First-principles data

Sn (elemental tin) [I41/amd] (tI4 white-tin structure, shear on (110) along [001], others relaxed) was studied in RPBE (remark: not checked against measurements; so low a stress is rough, and there may be a later peak; in r2SCAN an instability sets in before the peak), where its engineering shear strain at peak shear stress equals 10.5 %.
Within r2SCAN, SiC (carborundum) [F-43m] (pure shear stress on the (110) plane in the [1-10] direction) (remark: not checked against measurements; another distortion may set in much earlier) is found to have an engineering shear strain at peak shear stress of 49 %.